hybrid DFT (HSE06) predicts that the (10-116) surface of Zn4SeS3 (space group R3m) (ending in Zn4SeS3 over Zn4SeS3, from the bulk band edges) has an ionisation energy of 6.29 eV.

r²SCAN+rVV10 gives BiInS₃(103) (space group No. 62) (terminated by BiS over S, 3 S, InS and BiIn, from the bulk band edges) an ionisation energy of 5.62 eV.

r²SCAN+rVV10 gives the (103) surface of InSbSe3 (space group Pnma) (ending in Se over Sb, Se, 2 Se, Se, InSe and Sb, from the bulk band edges) an ionisation energy of 5.48 eV.

hybrid DFT (HSE06) predicts that NaCaAsO₄(100) (space group No. 62) (terminated by Ca over 2 O, from the bulk band edges) has an ionisation energy of 6.10 eV.

hybrid DFT (HSE06) predicts that the (010) surface of Ca2P2S6 (space group P21/c) (ending in half a plane of S over half a plane of S and CaP, from the bulk band edges) has an ionisation energy of 7.03 eV.

r²SCAN+rVV10 predicts that BaMnS₂(010) (space group No. 63) (terminated by S over Ba, from the bulk band edges) has an ionisation energy of 5.44 eV.

hybrid DFT (HSE06) predicts that Pd₂US₄(101) (space group No. 88) (terminated by S over 3 Pd, from the bulk band edges) has an ionisation energy of 6.20 eV.

DFT (r2SCAN) predicts that BaIrSbO₆(10-10) (space group No. 149) (terminated by Sb over 2 O, from the bulk band edges) has an ionisation energy of 5.46 eV.

hybrid DFT (HSE06) gives the (010) surface of BaCaCuF6 (space group Imma) (ending in half a plane of F over Cu, from the bulk band edges) an ionisation energy of 7.91 eV.

DFT (r2SCAN) predicts that MnTiVSe₂S₂(010) (space group No. 8) (terminated by MnTiVSe₂S₂ over MnTiVSe₂S₂, from the bulk band edges) has an ionisation energy of 5.39 eV.

hybrid DFT (HSE06) gives BaTa₂O₃(PO₄)₂(11-20) (space group No. 166) (terminated by half a layer of O over BaTa₂O₅P₂, from the bulk band edges) an ionisation energy of 7.61 eV.

hybrid DFT (HSE06) gives Ba₆SrZr(BO₃)₆(11-20) (space group No. 148) (terminated by half a layer of Ba₂O₂ over Ba, from the bulk band edges) an ionisation energy of 4.67 eV.

hybrid DFT (HSE06) gives LiAlCl₄(010) (space group No. 14) (terminated by Li over Cl, from the bulk band edges) an ionisation energy of 8.94 eV.

DFT (r2SCAN) gives the (21-30) surface of K6MgO4 (space group P63mc) (ending in K over K (out of KMgO), K, half a plane of O, half a plane of O, 2 K, half a plane of O, MgO (out of KMgO) and K, from the bulk band edges) (remark: The ionisation energy lies outside the usual range, so it may be wrong) an ionisation energy of 1.68 eV.

hybrid DFT (HSE06) gives CdZn₄Te₄Se(010) (space group No. 44) (terminated by Te over Zn and CdSe, from the bulk band edges) an ionisation energy of 5.71 eV.

r²SCAN+rVV10 predicts that Zn₂Sn₂As₃P(100) (space group No. 5) (terminated by half a layer of As over ZnSn, from the bulk band edges) has an ionisation energy of 5.10 eV.